1. (101)-oriented alpha-cristobalite SiO₂ with 4.9 Q3 Si-OH surface sites per nm², band of the O-H stretch of hydrogen-bonded OH bonded to In and Si (one mode per cell) at the reacting site after the step O-H* + InMe3 → O-InMe2* + CH4, 1.6 nm² per periodic cell: r²SCAN+rVV10 (remark: such values missed their lab check in r2SCAN+rVV10; the product may have lower forms) harmonic wavenumber 3585 1/cm, vibrational wavenumber in the harmonic approximation with hydrogen exchanged for deuterium 2611 1/cm